Relaxed structures from a DFT study of an adlayer of NH2 on Al-terminated Ni2Al3(10-11)

They can include metastable forms and reference structures, such as a clean host or a free molecule. Learned potentials proposed many of the starting structures, and made any amorphous part.

A slab (Al60H14N7Ni30), relaxed in rev-vdW-DF2 with the first 50 atoms held:
111
Lattice="11.7163 0 0 -5.5533 10.3166 0 0 0 25" pbc="T T F"
Al 5.361 1.13 6
Al 1.908 3.193 6
Al -1.546 5.256 6
Al 6.716 7.32 6
Al 3.262 9.383 6
Al 2.685 0.572 6.107
Al 8.154 1.882 6.054
Al -0.769 2.635 6.107
Al 4.7 3.946 6.054
Al 7.493 4.698 6.107
Al 1.246 6.009 6.054
Al 4.039 6.762 6.107
Al -2.208 8.072 6.054
Al 0.585 8.825 6.107
Al 6.055 10.136 6.054
Ni 9.837 0.777 7.418
Ni 6.383 2.841 7.418
Ni 2.929 4.904 7.418
Ni -0.524 6.967 7.418
Ni -3.978 9.031 7.418
Ni 7.162 0.221 7.528
Ni 3.708 2.284 7.528
Ni 0.254 4.348 7.528
Ni -3.2 6.411 7.528
Ni 5.063 8.474 7.528
Al 2.598 0.427 8.839
Al -0.856 2.49 8.839
Al 7.407 4.553 8.839
Al 3.953 6.617 8.839
Al 0.499 8.68 8.839
Al 5.391 1.179 8.892
Al 8.184 1.932 8.946
Al 1.937 3.243 8.892
Al 4.73 3.995 8.946
Al -1.517 5.306 8.892
Al 1.276 6.059 8.946
Al 6.746 7.369 8.892
Al -2.178 8.122 8.946
Al 3.292 9.433 8.892
Al 6.085 10.185 8.946
Ni 7.074 0.074 10.257
Ni 3.62 2.138 10.257
Ni 0.166 4.201 10.257
Ni -3.287 6.264 10.257
Ni 4.975 8.328 10.257
Ni 0.945 1.582 10.366
Ni 9.207 3.645 10.366
Ni 5.753 5.708 10.366
Ni 2.299 7.771 10.366
Ni -1.155 9.835 10.366
Al 8.104 1.82 11.619
Al 2.628 0.477 11.734
Al 1.968 3.304 11.73
Al 4.64 3.842 11.715
Al 7.437 4.595 11.731
Al 1.181 5.924 11.68
Al 3.994 6.637 11.725
Al 6.776 7.444 11.69
Al -2.26 7.99 11.701
Al 0.527 8.712 11.746
Al 3.315 9.497 11.709
Al 5.987 10.069 11.658
Al 5.425 1.235 11.776
Al -0.809 2.581 11.789
Al -1.496 5.357 11.763
Ni 2.249 7.601 13.121
Ni 9.88 0.861 13.173
Ni 0.818 1.421 13.178
Ni 6.418 2.953 13.217
Ni 9.098 3.485 13.156
Ni 2.984 4.996 13.225
Ni 5.694 5.521 13.165
Ni -0.497 7.055 13.242
Ni -3.959 9.142 13.164
Ni -1.221 9.698 13.199
Al 7.995 1.619 14.345
Al 6.792 7.314 14.312
Al 1.92 3.189 14.37
Al -1.521 5.242 14.442
Al 3.305 9.347 14.353
Al 5.361 1.168 14.502
Al 2.636 0.445 14.59
Al 7.495 4.62 14.632
Al 1.2 6.002 14.597
Al 4.128 6.75 14.582
Al -2.338 8.008 14.636
Al 0.65 8.742 14.613
Al 5.92 9.957 14.575
Al -0.821 2.393 14.791
Al 4.602 3.995 14.803
N -1.107 3.982 15.949
N 4.859 2.397 15.991
N -0.442 0.898 16.127
N 4.314 5.505 16.122
N 0.943 7.362 16.106
N -2.601 9.421 16.108
H -1.986 3.904 16.49
N 7.445 4.506 16.506
H 4.034 2.187 16.567
H 5.653 2.587 16.622
H -0.341 4.196 16.598
H 0.385 1.095 16.708
H 3.504 5.35 16.735
H 5.143 5.645 16.716
H 0.135 7.158 16.709
H 1.733 7.596 16.722
H -3.387 9.199 16.733
H -1.794 9.649 16.703
H 10.505 0.647 16.761
H 7.484 3.641 17.048
H 7.73 5.287 17.098

A slab (Al60H14N7Ni30), relaxed in rev-vdW-DF2 with the first 50 atoms held:
111
Lattice="11.7163 0 0 -5.5533 10.3166 0 0 0 25" pbc="T T F"
Al 5.361 1.13 6
Al 1.908 3.193 6
Al -1.546 5.256 6
Al 6.716 7.32 6
Al 3.262 9.383 6
Al 2.685 0.572 6.107
Al 8.154 1.882 6.054
Al -0.769 2.635 6.107
Al 4.7 3.946 6.054
Al 7.493 4.698 6.107
Al 1.246 6.009 6.054
Al 4.039 6.762 6.107
Al -2.208 8.072 6.054
Al 0.585 8.825 6.107
Al 6.055 10.136 6.054
Ni 9.837 0.777 7.418
Ni 6.383 2.841 7.418
Ni 2.929 4.904 7.418
Ni -0.524 6.967 7.418
Ni -3.978 9.031 7.418
Ni 7.162 0.221 7.528
Ni 3.708 2.284 7.528
Ni 0.254 4.348 7.528
Ni -3.2 6.411 7.528
Ni 5.063 8.474 7.528
Al 2.598 0.427 8.839
Al -0.856 2.49 8.839
Al 7.407 4.553 8.839
Al 3.953 6.617 8.839
Al 0.499 8.68 8.839
Al 5.391 1.179 8.892
Al 8.184 1.932 8.946
Al 1.937 3.243 8.892
Al 4.73 3.995 8.946
Al -1.517 5.306 8.892
Al 1.276 6.059 8.946
Al 6.746 7.369 8.892
Al -2.178 8.122 8.946
Al 3.292 9.433 8.892
Al 6.085 10.185 8.946
Ni 7.074 0.074 10.257
Ni 3.62 2.138 10.257
Ni 0.166 4.201 10.257
Ni -3.287 6.264 10.257
Ni 4.975 8.328 10.257
Ni 0.945 1.582 10.366
Ni 9.207 3.645 10.366
Ni 5.753 5.708 10.366
Ni 2.299 7.771 10.366
Ni -1.155 9.835 10.366
Al 8.123 1.812 11.617
Al 5.451 1.246 11.731
Al -0.837 2.51 11.727
Al 1.961 3.276 11.739
Al 4.633 3.869 11.664
Al 7.46 4.601 11.694
Al 1.16 5.908 11.677
Al 3.964 6.634 11.727
Al 6.784 7.45 11.709
Al -2.264 8.003 11.7
Al 0.505 8.685 11.721
Al 5.966 10.041 11.658
Al 2.652 0.506 11.764
Al 3.264 9.458 11.789
Al -1.516 5.346 11.88
Ni 0.838 1.392 13.081
Ni 5.692 5.581 13.108
Ni 9.845 0.81 13.18
Ni 6.444 3.027 13.19
Ni 9.153 3.469 13.211
Ni 2.951 4.934 13.208
Ni 2.21 7.55 13.18
Ni -3.951 9.189 13.213
Ni -1.239 9.722 13.183
Ni -0.519 7.071 13.321
Al 7.964 1.616 14.322
Al 6.66 7.429 14.347
Al 5.329 1.26 14.398
Al 1.882 3.126 14.409
Al 7.534 4.777 14.437
Al 1.157 5.816 14.502
Al 0.637 8.886 14.461
Al 3.352 9.232 14.512
Al -0.744 2.498 14.58
Al 4.657 3.924 14.584
Al 4.061 6.6 14.61
Al -2.348 7.966 14.595
Al 5.935 10.098 14.603
Al 2.695 0.365 14.791
Al -1.5 5.222 14.782
N 2.461 1.969 15.958
N 1.899 9.126 15.977
N 11.099 1.099 16.104
N 8.629 4.954 16.052
N 4.381 5.249 16.105
N 0.038 5.564 16.109
N -2.537 9.219 16.163
H 3.339 2.206 16.434
H 10.184 0.879 16.517
H 8.739 4.079 16.585
H 2.051 8.295 16.568
H 1.739 9.943 16.579
H 1.738 1.87 16.683
H 3.584 5.027 16.716
H 5.176 5.48 16.717
H 8.398 5.713 16.703
H -0.154 6.42 16.652
H 0.272 4.802 16.758
H -3.324 8.983 16.779
H -1.719 9.4 16.759
H 0.018 1.258 16.896

A slab (Al60H20N10Ni30), relaxed in rev-vdW-DF2 with the first 50 atoms held:
120
Lattice="11.7163 0 0 -5.5533 10.3166 0 0 0 25" pbc="T T F"
Al 5.361 1.13 6
Al 1.908 3.193 6
Al -1.546 5.256 6
Al 6.716 7.32 6
Al 3.262 9.383 6
Al 2.685 0.572 6.107
Al 8.154 1.882 6.054
Al -0.769 2.635 6.107
Al 4.7 3.946 6.054
Al 7.493 4.698 6.107
Al 1.246 6.009 6.054
Al 4.039 6.762 6.107
Al -2.208 8.072 6.054
Al 0.585 8.825 6.107
Al 6.055 10.136 6.054
Ni 9.837 0.777 7.418
Ni 6.383 2.841 7.418
Ni 2.929 4.904 7.418
Ni -0.524 6.967 7.418
Ni -3.978 9.031 7.418
Ni 7.162 0.221 7.528
Ni 3.708 2.284 7.528
Ni 0.254 4.348 7.528
Ni -3.2 6.411 7.528
Ni 5.063 8.474 7.528
Al 2.598 0.427 8.839
Al -0.856 2.49 8.839
Al 7.407 4.553 8.839
Al 3.953 6.617 8.839
Al 0.499 8.68 8.839
Al 5.391 1.179 8.892
Al 8.184 1.932 8.946
Al 1.937 3.243 8.892
Al 4.73 3.995 8.946
Al -1.517 5.306 8.892
Al 1.276 6.059 8.946
Al 6.746 7.369 8.892
Al -2.178 8.122 8.946
Al 3.292 9.433 8.892
Al 6.085 10.185 8.946
Ni 7.074 0.074 10.257
Ni 3.62 2.138 10.257
Ni 0.166 4.201 10.257
Ni -3.287 6.264 10.257
Ni 4.975 8.328 10.257
Ni 0.945 1.582 10.366
Ni 9.207 3.645 10.366
Ni 5.753 5.708 10.366
Ni 2.299 7.771 10.366
Ni -1.155 9.835 10.366
Al 2.593 0.421 11.659
Al 8.087 1.774 11.726
Al 1.999 3.322 11.656
Al 4.65 3.85 11.682
Al 7.392 4.542 11.69
Al -1.489 5.361 11.723
Al 1.179 5.917 11.683
Al 4.001 6.704 11.733
Al -2.252 7.959 11.69
Al 0.496 8.664 11.66
Al 3.314 9.506 11.741
Al 5.994 10.048 11.701
Al 5.409 1.211 11.846
Al -0.831 2.558 11.789
Al 6.81 7.412 11.76
Ni 0.862 1.448 13.115
Ni 9.086 3.515 13.119
Ni 5.653 5.571 13.088
Ni 2.241 7.629 13.115
Ni -1.225 9.701 13.077
Ni 2.986 5.083 13.172
Ni 9.898 0.867 13.331
Ni -0.473 7.007 13.302
Ni -3.853 9.084 13.281
Ni 6.394 2.849 13.422
Al 1.828 3.34 14.23
Al 0.658 8.841 14.32
Al 2.688 0.646 14.355
Al 7.484 4.735 14.393
Al -1.367 5.087 14.371
Al 6.661 7.381 14.437
Al 3.501 9.238 14.397
Al 4.573 3.876 14.537
Al -2.131 8.081 14.628
Al 6.108 10.032 14.619
Al 5.294 1.086 14.701
Al 8.199 1.889 14.68
Al 1.236 5.985 14.66
Al 4.086 6.56 14.77
Al -0.649 2.376 14.856
N 7.438 6.07 15.83
N 0.647 10.009 15.854
N 3.666 1.037 15.978
N -1.115 3.959 15.974
N 3.635 8.088 15.996
N 4.339 5.033 16.14
N -0.181 0.93 16.212
H 7.042 0.022 16.343
H -3.415 6.391 16.29
H 3.422 1.884 16.498
N 8.186 1.976 16.547
H -1.979 3.728 16.494
N 1.244 6.282 16.53
H 2.757 7.796 16.469
N -2.069 8.213 16.507
H -0.015 9.631 16.547
H 3.716 0.231 16.621
H -0.388 4.278 16.626
H 3.469 4.832 16.643
H 6.764 5.874 16.578
H 0.679 1.108 16.748
H 4.354 8.293 16.699
H 10.811 0.673 16.893
H 5.068 5.114 16.86
H 0.446 6.77 16.94
H -2.895 8.499 17.039
H 7.397 2.36 17.07
H -1.527 7.568 17.086
H 8.832 1.532 17.2
H 1.579 5.61 17.223

A slab (Al60H20N10Ni30), relaxed in rev-vdW-DF2 with the first 50 atoms held:
120
Lattice="11.7163 0 0 -5.5533 10.3166 0 0 0 25" pbc="T T F"
Al 5.361 1.13 6
Al 1.908 3.193 6
Al -1.546 5.256 6
Al 6.716 7.32 6
Al 3.262 9.383 6
Al 2.685 0.572 6.107
Al 8.154 1.882 6.054
Al -0.769 2.635 6.107
Al 4.7 3.946 6.054
Al 7.493 4.698 6.107
Al 1.246 6.009 6.054
Al 4.039 6.762 6.107
Al -2.208 8.072 6.054
Al 0.585 8.825 6.107
Al 6.055 10.136 6.054
Ni 9.837 0.777 7.418
Ni 6.383 2.841 7.418
Ni 2.929 4.904 7.418
Ni -0.524 6.967 7.418
Ni -3.978 9.031 7.418
Ni 7.162 0.221 7.528
Ni 3.708 2.284 7.528
Ni 0.254 4.348 7.528
Ni -3.2 6.411 7.528
Ni 5.063 8.474 7.528
Al 2.598 0.427 8.839
Al -0.856 2.49 8.839
Al 7.407 4.553 8.839
Al 3.953 6.617 8.839
Al 0.499 8.68 8.839
Al 5.391 1.179 8.892
Al 8.184 1.932 8.946
Al 1.937 3.243 8.892
Al 4.73 3.995 8.946
Al -1.517 5.306 8.892
Al 1.276 6.059 8.946
Al 6.746 7.369 8.892
Al -2.178 8.122 8.946
Al 3.292 9.433 8.892
Al 6.085 10.185 8.946
Ni 7.074 0.074 10.257
Ni 3.62 2.138 10.257
Ni 0.166 4.201 10.257
Ni -3.287 6.264 10.257
Ni 4.975 8.328 10.257
Ni 0.945 1.582 10.366
Ni 9.207 3.645 10.366
Ni 5.753 5.708 10.366
Ni 2.299 7.771 10.366
Ni -1.155 9.835 10.366
Al 2.002 3.331 11.645
Al 2.598 0.428 11.67
Al 8.078 1.797 11.694
Al 4.661 3.854 11.671
Al -1.481 5.362 11.712
Al 1.18 5.926 11.677
Al 4.011 6.699 11.744
Al -2.254 7.961 11.691
Al 0.499 8.668 11.665
Al 3.322 9.508 11.741
Al 6.005 10.047 11.698
Al 5.401 1.207 11.826
Al -0.826 2.567 11.781
Al 7.421 4.592 11.774
Al 6.8 7.415 11.76
Ni 0.863 1.458 13.121
Ni 9.088 3.502 13.12
Ni 5.655 5.556 13.122
Ni 2.245 7.641 13.11
Ni -1.221 9.698 13.085
Ni 2.969 5.086 13.177
Ni 9.922 0.875 13.285
Ni 6.359 2.869 13.314
Ni -0.469 7.013 13.3
Ni -3.851 9.072 13.293
Al 1.868 3.312 14.216
Al -1.419 5.121 14.341
Al 0.661 8.857 14.34
Al 2.68 0.631 14.372
Al 6.707 7.318 14.422
Al 3.425 9.308 14.419
Al 4.561 3.865 14.521
Al 8.123 1.776 14.564
Al 1.251 6.018 14.646
Al -2.12 8.079 14.637
Al 6.09 10.007 14.604
Al 5.298 1.067 14.692
Al 7.505 4.453 14.721
Al -0.68 2.382 14.833
Al 4.097 6.569 14.765
N 7.439 6.082 15.847
N -0.951 4.018 15.934
N 0.574 9.954 15.942
N 3.659 1.044 15.989
N 3.665 8.096 15.991
N 4.339 5.019 16.142
N -0.277 0.928 16.189
N 7.755 2.966 16.169
H -3.413 6.424 16.294
H -0.138 4.42 16.433
H 1.442 10.155 16.445
H 3.41 1.909 16.476
N 1.177 6.163 16.522
H 2.794 7.848 16.492
N -2.057 8.185 16.519
H 6.861 2.714 16.61
H -1.72 3.958 16.613
H 3.483 4.772 16.649
H 6.756 5.983 16.61
H -0.121 9.573 16.603
H 3.703 0.266 16.663
H 4.396 8.316 16.677
H 10.663 0.68 16.815
H 0.545 1.103 16.783
H 8.425 3.067 16.945
H 5.076 5.097 16.855
H 0.54 6.818 16.979
H -1.522 7.523 17.085
H -2.87 8.488 17.062
H 1.827 5.803 17.22

A slab (Al60H20N10Ni30), relaxed in rev-vdW-DF2 with the first 50 atoms held:
120
Lattice="11.7163 0 0 -5.5533 10.3166 0 0 0 25" pbc="T T F"
Al 5.361 1.13 6
Al 1.908 3.193 6
Al -1.546 5.256 6
Al 6.716 7.32 6
Al 3.262 9.383 6
Al 2.685 0.572 6.107
Al 8.154 1.882 6.054
Al -0.769 2.635 6.107
Al 4.7 3.946 6.054
Al 7.493 4.698 6.107
Al 1.246 6.009 6.054
Al 4.039 6.762 6.107
Al -2.208 8.072 6.054
Al 0.585 8.825 6.107
Al 6.055 10.136 6.054
Ni 9.837 0.777 7.418
Ni 6.383 2.841 7.418
Ni 2.929 4.904 7.418
Ni -0.524 6.967 7.418
Ni -3.978 9.031 7.418
Ni 7.162 0.221 7.528
Ni 3.708 2.284 7.528
Ni 0.254 4.348 7.528
Ni -3.2 6.411 7.528
Ni 5.063 8.474 7.528
Al 2.598 0.427 8.839
Al -0.856 2.49 8.839
Al 7.407 4.553 8.839
Al 3.953 6.617 8.839
Al 0.499 8.68 8.839
Al 5.391 1.179 8.892
Al 8.184 1.932 8.946
Al 1.937 3.243 8.892
Al 4.73 3.995 8.946
Al -1.517 5.306 8.892
Al 1.276 6.059 8.946
Al 6.746 7.369 8.892
Al -2.178 8.122 8.946
Al 3.292 9.433 8.892
Al 6.085 10.185 8.946
Ni 7.074 0.074 10.257
Ni 3.62 2.138 10.257
Ni 0.166 4.201 10.257
Ni -3.287 6.264 10.257
Ni 4.975 8.328 10.257
Ni 0.945 1.582 10.366
Ni 9.207 3.645 10.366
Ni 5.753 5.708 10.366
Ni 2.299 7.771 10.366
Ni -1.155 9.835 10.366
Al 2.591 0.434 11.682
Al 5.444 1.226 11.746
Al 8.102 1.771 11.708
Al -0.863 2.496 11.682
Al 1.99 3.289 11.746
Al 4.648 3.835 11.708
Al 7.4 4.56 11.682
Al -1.464 5.351 11.746
Al 1.194 5.898 11.708
Al 3.945 6.623 11.682
Al 6.798 7.415 11.746
Al -2.26 7.961 11.708
Al 0.492 8.687 11.682
Al 3.345 9.479 11.746
Al 6.002 10.025 11.708
Ni 0.857 1.45 13.097
Ni 9.119 3.513 13.097
Ni 5.665 5.577 13.097
Ni 2.211 7.64 13.097
Ni -1.243 9.703 13.097
Ni 9.912 0.856 13.324
Ni 6.459 2.919 13.323
Ni 3.005 4.983 13.323
Ni -0.449 7.046 13.322
Ni -3.904 9.109 13.323
Al 2.716 0.627 14.414
Al 5.397 1.132 14.426
Al -0.737 2.69 14.415
Al 1.944 3.196 14.427
Al 7.525 4.753 14.414
Al -1.509 5.258 14.427
Al 4.071 6.817 14.414
Al 6.752 7.322 14.427
Al 0.616 8.88 14.414
Al 3.298 9.385 14.427
Al 8.181 1.861 14.675
Al 4.727 3.925 14.675
Al 1.274 5.988 14.675
Al -2.181 8.051 14.674
Al 6.082 10.115 14.675
N 2.412 1.898 15.892
N -1.04 3.962 15.893
N 7.222 6.025 15.892
N 3.768 8.088 15.893
N 0.313 10.152 15.892
H 1.599 1.544 16.431
H -1.854 3.609 16.432
H 6.408 5.67 16.43
H 2.953 7.732 16.431
H -0.501 9.8 16.43
N -0.004 0.007 16.534
H 6.624 0.111 16.528
N 8.259 2.067 16.535
H 3.17 2.174 16.528
N 4.804 4.134 16.534
H -0.283 4.237 16.529
N 1.353 6.199 16.534
H 7.979 6.301 16.528
N -2.106 8.258 16.533
H 4.524 8.364 16.529
H 10.971 0.464 17.069
H 7.515 2.517 17.071
H 4.06 4.586 17.068
H 0.608 6.65 17.068
H -2.849 8.711 17.068
H 8.766 1.431 17.151
H 5.309 3.497 17.153
H 1.857 5.561 17.152
H -1.6 7.622 17.152
H -5.056 9.685 17.154

A slab (Al60H20N10Ni30), relaxed in rev-vdW-DF2 with the first 50 atoms held:
120
Lattice="11.7163 0 0 -5.5533 10.3166 0 0 0 25" pbc="T T F"
Al 5.361 1.13 6
Al 1.908 3.193 6
Al -1.546 5.256 6
Al 6.716 7.32 6
Al 3.262 9.383 6
Al 2.685 0.572 6.107
Al 8.154 1.882 6.054
Al -0.769 2.635 6.107
Al 4.7 3.946 6.054
Al 7.493 4.698 6.107
Al 1.246 6.009 6.054
Al 4.039 6.762 6.107
Al -2.208 8.072 6.054
Al 0.585 8.825 6.107
Al 6.055 10.136 6.054
Ni 9.837 0.777 7.418
Ni 6.383 2.841 7.418
Ni 2.929 4.904 7.418
Ni -0.524 6.967 7.418
Ni -3.978 9.031 7.418
Ni 7.162 0.221 7.528
Ni 3.708 2.284 7.528
Ni 0.254 4.348 7.528
Ni -3.2 6.411 7.528
Ni 5.063 8.474 7.528
Al 2.598 0.427 8.839
Al -0.856 2.49 8.839
Al 7.407 4.553 8.839
Al 3.953 6.617 8.839
Al 0.499 8.68 8.839
Al 5.391 1.179 8.892
Al 8.184 1.932 8.946
Al 1.937 3.243 8.892
Al 4.73 3.995 8.946
Al -1.517 5.306 8.892
Al 1.276 6.059 8.946
Al 6.746 7.369 8.892
Al -2.178 8.122 8.946
Al 3.292 9.433 8.892
Al 6.085 10.185 8.946
Ni 7.074 0.074 10.257
Ni 3.62 2.138 10.257
Ni 0.166 4.201 10.257
Ni -3.287 6.264 10.257
Ni 4.975 8.328 10.257
Ni 0.945 1.582 10.366
Ni 9.207 3.645 10.366
Ni 5.753 5.708 10.366
Ni 2.299 7.771 10.366
Ni -1.155 9.835 10.366
Al 2.607 0.459 11.718
Al 8.117 1.773 11.7
Al 1.99 3.328 11.656
Al 4.645 3.855 11.687
Al 7.394 4.549 11.672
Al -1.484 5.37 11.715
Al 1.187 5.92 11.685
Al -2.26 7.972 11.693
Al 0.494 8.676 11.679
Al 3.324 9.498 11.737
Al 6.008 10.046 11.701
Al 5.446 1.221 11.764
Al -0.811 2.559 11.804
Al 3.994 6.706 11.752
Al 6.808 7.411 11.766
Ni 0.873 1.427 13.149
Ni 9.094 3.52 13.096
Ni 5.649 5.561 13.095
Ni 2.217 7.634 13.13
Ni -1.244 9.707 13.094
Ni 2.983 5.063 13.2
Ni 9.898 0.856 13.303
Ni 6.452 2.898 13.315
Ni -0.455 7.002 13.305
Ni -3.852 9.101 13.298
Al 1.91 3.266 14.235
Al 7.498 4.736 14.378
Al -1.369 5.081 14.351
Al 6.671 7.366 14.437
Al 0.627 8.875 14.369
Al 3.445 9.249 14.403
Al 5.318 1.159 14.457
Al 2.694 0.617 14.587
Al 8.185 1.865 14.636
Al 4.584 3.786 14.565
Al -2.138 8.041 14.62
Al 6.068 9.997 14.611
Al 1.252 5.982 14.669
Al 4.101 6.523 14.788
Al -0.641 2.312 14.879
N 7.433 6.043 15.823
N 0.429 10.16 15.832
N -1.061 3.942 15.929
N 3.667 8.076 15.988
N 4.369 4.998 16.142
N -0.228 0.876 16.194
H -3.42 6.383 16.278
H 6.766 0.169 16.414
H -0.348 9.85 16.436
N 2.692 0.724 16.479
N 8.155 1.993 16.5
H -1.922 3.719 16.456
N 1.253 6.205 16.536
H 2.802 7.793 16.485
N -2.048 7.921 16.483
H 0.71 0.942 16.648
H -0.336 4.284 16.574
H 6.755 5.846 16.566
H 3.506 4.778 16.651
H 4.396 8.298 16.675
H 10.789 0.631 16.902
H 3.146 1.555 16.863
H 5.102 5.061 16.86
H 7.386 2.428 17.012
H 0.593 6.826 17.007
H -1.389 7.311 16.966
H -2.532 10.233 17.012
H -2.755 8.243 17.146
H 8.773 1.523 17.162
H 1.653 5.578 17.235

A slab (Al60H24N12Ni30), relaxed in rev-vdW-DF2 with the first 50 atoms held:
126
Lattice="11.7163 0 0 -5.5533 10.3166 0 0 0 25" pbc="T T F"
Al 5.361 1.13 6
Al 1.908 3.193 6
Al -1.546 5.256 6
Al 6.716 7.32 6
Al 3.262 9.383 6
Al 2.685 0.572 6.107
Al 8.154 1.882 6.054
Al -0.769 2.635 6.107
Al 4.7 3.946 6.054
Al 7.493 4.698 6.107
Al 1.246 6.009 6.054
Al 4.039 6.762 6.107
Al -2.208 8.072 6.054
Al 0.585 8.825 6.107
Al 6.055 10.136 6.054
Ni 9.837 0.777 7.418
Ni 6.383 2.841 7.418
Ni 2.929 4.904 7.418
Ni -0.524 6.967 7.418
Ni -3.978 9.031 7.418
Ni 7.162 0.221 7.528
Ni 3.708 2.284 7.528
Ni 0.254 4.348 7.528
Ni -3.2 6.411 7.528
Ni 5.063 8.474 7.528
Al 2.598 0.427 8.839
Al -0.856 2.49 8.839
Al 7.407 4.553 8.839
Al 3.953 6.617 8.839
Al 0.499 8.68 8.839
Al 5.391 1.179 8.892
Al 8.184 1.932 8.946
Al 1.937 3.243 8.892
Al 4.73 3.995 8.946
Al -1.517 5.306 8.892
Al 1.276 6.059 8.946
Al 6.746 7.369 8.892
Al -2.178 8.122 8.946
Al 3.292 9.433 8.892
Al 6.085 10.185 8.946
Ni 7.074 0.074 10.257
Ni 3.62 2.138 10.257
Ni 0.166 4.201 10.257
Ni -3.287 6.264 10.257
Ni 4.975 8.328 10.257
Ni 0.945 1.582 10.366
Ni 9.207 3.645 10.366
Ni 5.753 5.708 10.366
Ni 2.299 7.771 10.366
Ni -1.155 9.835 10.366
Al 2.594 0.448 11.698
Al 8.111 1.782 11.68
Al 2.005 3.318 11.655
Al 4.661 3.844 11.728
Al 7.403 4.555 11.68
Al -1.481 5.366 11.697
Al 1.186 5.909 11.676
Al 3.978 6.673 11.727
Al -2.262 7.983 11.671
Al 0.489 8.686 11.662
Al 3.337 9.497 11.703
Al 6.009 10.028 11.724
Al 5.426 1.226 11.805
Al -0.809 2.539 11.773
Al 6.783 7.418 11.79
Ni 9.134 3.482 13.118
Ni 2.207 7.62 13.095
Ni -1.263 9.742 13.127
Ni 0.866 1.421 13.172
Ni 3 5.021 13.213
Ni 5.654 5.622 13.157
Ni -0.479 7.026 13.233
Ni -3.882 9.076 13.216
Ni 9.89 0.861 13.281
Ni 6.446 2.904 13.255
Al 1.784 3.33 14.231
Al -1.437 5.194 14.328
Al 0.586 8.807 14.342
Al 3.251 9.415 14.335
Al 7.502 4.652 14.375
Al 2.611 0.5 14.547
Al 5.409 1.09 14.585
Al 8.121 1.849 14.641
Al 1.205 5.972 14.628
Al 6.832 7.308 14.576
Al -2.163 8.012 14.592
Al 4.626 3.963 14.73
Al 4.01 6.684 14.68
Al -0.77 2.591 14.775
Al 5.996 10.197 14.77
N 4.76 2.404 15.899
N 7.524 5.852 15.886
N 3.523 8.257 15.875
N 6.37 8.642 15.938
N 0.435 9.947 15.887
N -1.195 4.169 15.967
N 4.317 5.358 16.139
N -0.493 1.232 16.183
H 8.395 6.141 16.349
H 2.654 7.824 16.258
H -4.466 9.012 16.34
N 2.508 0.443 16.436
H 3.945 2.104 16.447
N 8.164 2.06 16.526
H -2.023 3.866 16.502
N 1.252 6.336 16.491
N -1.912 7.943 16.472
H -0.342 9.561 16.453
H 1.221 10.178 16.502
H 5.547 2.521 16.551
H -0.455 4.471 16.61
H 6.843 5.651 16.628
H 10.356 1.135 16.721
H 3.463 5.175 16.678
H 5.774 8.421 16.744
H 4.082 8.53 16.688
H 5.034 5.59 16.838
H 0.261 1.384 16.86
H 0.558 6.967 16.899
H -1.396 7.148 16.857
H 2.17 1.23 16.992
H 7.581 2.748 17.008
H -2.309 10.289 16.967
H 8.393 1.332 17.206
H 1.498 5.648 17.205
H -2.616 8.223 17.158
